Formula, Space group, Functional, Elastic Debye temperature [K]
Co2TaB4, "Immm, No. 71", GGA-PBEsol, 750.5